DFT results

C14H26N2O12Zn (space group P-1, triclinic); r²SCAN+rVV10; electron effective mass along a: 1.9 m_e; electron mass 11° off the [01−1] direction: 48 m_e
CaRh4As2 (space group P42/mnm); r2SCAN; lightness (L*): 84; CIE 1976 a* coordinate: -1; yellowness (b*): 5; C*_ab: 5
W-Mn-Co compound W2Mn3Co (space group R-3m, rhombohedral); r2SCAN; real part of the dielectric constant at a wavelength of 633 nm: 4.8; imaginary part of the dielectric function at 633 nm: 33
UFeGeN (space group P4/nmm, tetragonal); r2SCAN; average interband ε₂ between 800 and 2500 nm: 28
Na3InS3 (space group C2/c); r²SCAN+rVV10; modulus of rigidity: 11.7 GPa; modulus of elasticity in tension: 30.9 GPa; Poisson's ratio ν: 0.32; ρ: 2.70 g/cm^3; bulk modulus under hydrostatic loading: 27.5 GPa; universal anisotropy index A^U: 1.0
Ta-Ni-Ga compound Ta4NiGa (space group P4/mcc, tetragonal); r2SCAN; per-atom electron population of the occupied Ga(4p) states: 2.6; mean energy of the filled gallium 4p states measured from the Fermi level: -3.47 eV
C17H15BrO (space group C2); r²SCAN+rVV10; conduction-band effective mass: 12.00 m_e
La-Mn-Al-Sn compound La3MnAl3Sn2 (space group P-62m, hexagonal); r2SCAN; mean La Bader volume: 24.0 Å³; mean Mn Bader volume: 21.4 Å³; mean Al Bader volume: 21.1 Å³; mean Sn Bader volume: 34.7 Å³